Computed values

film of TiAl (101) on corundum-type Al2O3 (01−12) by r2SCAN+rVV10 (remark: this method failed a lab check: a work of adhesion's change between two substrates) => work of separation 1.66 J/m², work of adhesion (at most twice the metal's surface energy) 1.66 J/m², contact angle 101 degrees
P63/mmc Tm(10-11) on P-31m Li2ZrF6(10-10) by r2SCAN+rVV10 (remark: this method failed a lab check: work of separation) => work of separation 0.797 J/m²
P63mc GaN (11-20) on an I4/mcm Ba3SiO5 (110) substrate by r2SCAN+rVV10 => work of separation 1.73 J/m², shortest distance across 1.90 Å, interface dipole 2.64 eV
film of Cr (110) on LiNbO3 (11−20) by r2SCAN+rVV10 (remark: this method failed a lab check: a work of adhesion's change between two substrates) => work of separation 1.99 J/m², work of adhesion (at most twice the metal's surface energy) 1.99 J/m², contact angle 111 degrees